Calculated properties

Compound, Space group, Case, Method, Result
IrTa₃, No. 223, fixed Mo₃Ir cell, PET-OMAD-S (machine-learned potential), lowest optical phonon frequency at Γ (imaginary shown as negative) 122.8 cm⁻¹
1T-tin disulfide, -, biaxially strained by -0.8% in the (101̄0) plane, r²SCAN+D3(BJ), E_strained − E_unstrained 0.803 meV/atom; ⟨σ_∥⟩ (tension positive) -0.712 GPa